Calculations on the Ti$_\text{Si}$–H$_\text{i}$ complex in β-Si$_3$N$_4$ (space group P6$_3$/m, hexagonal) (charge -1, Cs symmetry, local vibrational mode: the 6th highest of 8, mostly of atoms other than the defect's H, in a phonon gap) with DFT (r2SCAN) (remark: its lab check passed, but had no case like this) yield a harmonic frequency ω of 801 cm-1 and a harmonic wavenumber after ¹⁴N → ¹⁵N isotope substitution at an N site 2.12 Å from the defect H atom of 790 cm-1. With DFT-PBEsol, we obtain for the band of the scissor of NH2 bonded to Si (3 modes per cell) at the reacting site before the step N-H* + SiMe3(NMe2) → N-SiMe3* + HNMe2 on Si(100)-(2×1), with one NH2 and one H on each dimer, and every NH2 on the same side of the row (1.2 nm² cell) a harmonic freq. (intensity-weighted avg.) of 1501 cm-1. Calculations on a loss peak (mostly the O-H stretch of hydrogen-bonded OH bonded to Si) in the infrared difference spectrum (after less before, reacting groups only, field normal to the surface, 20 cm-1 line width) of the step O-SiHCl2* + H2O → O-SiHCl(OH)* + HCl (earlier: SiHCl3 binds at O-H and loses Cl as HCl) on a-SiO$_2$ terminated by OH at an areal density of 4.1 nm⁻² (in-plane cell area of 1.5 nm²) with r²SCAN+rVV10 (remark: such values missed their lab check in r2SCAN+rVV10; one small patch, and a learned potential made the glass; the product may have lower forms) yield a harmonic frequency ω of 3554 cm-1. Calculations on the band of the umbrella of CH3 bonded to Si (2 modes per cell) at the reacting site after the step O-H* + SiMe2(NMe2)2 → O-SiMe2(NMe2)* + HNMe2 on hydroxylated m-HfO$_2$(-111) surface (OH coverage: 2.3 nm⁻² terminal, 2.3 nm⁻² bridging) (in-plane cell area of 1.3 nm²) with rev-vdW-DF2 (remark: such values missed their lab check in r2SCAN+rVV10; the product may have lower forms) yield a harmonic freq. (intensity-weighted avg.) of 1232 cm-1.